Computed values

At the DFT (PBEsol) level, the (110) facet of cubic VCrFe2 (space group F-43m) (4.0 Å slab) shows a surface energy of 3.0 J/m2.
According to HSE06 hybrid DFT, the (010) surface of Au4Al (space group Cmmm) (14.6 Å film) (remark: doubtful: it includes the strain energy of another functional's geometry) has a surface energy of 1.0 J/m2.
At the r2SCAN meta-GGA level, the (100) facet of orthorhombic PtTe5 (space group Cmmm) (6.2 Å slab) shows a surface energy of 0.6 J/m2.
According to r2SCAN+SOC, the (100) facet of orthorhombic Ti2PtAl3 (space group Cmmm) (9.5 Å slab) (remark: doubtful: it includes the strain energy of another functional's geometry) has a surface energy of 2.0 J/m2.
According to r2SCAN meta-GGA, the (11-20) facet of rhombohedral Be6NiZn (space group R-3m) (9.2 Å slab) has a surface energy of 1.8 J/m2.
At the rigid-ion Morse (force field) level, the (100) facet of rutile germania (space group P42/mnm) (11.1 Å slab) shows a surface energy of 2.1 J/m2.
At the DFT-LDA level, the (100) facet of tetragonal Ta2Pt (space group I4/mcm) (12.7 Å slab) (remark: doubtful: it includes the strain energy of another functional's geometry) shows a surface energy of 3.0 J/m2.
At the r2SCAN meta-GGA level, the (001) facet of orthorhombic La3Bi2Te (space group Immm) (13.8 Å slab) shows a surface energy of 1.0 J/m2.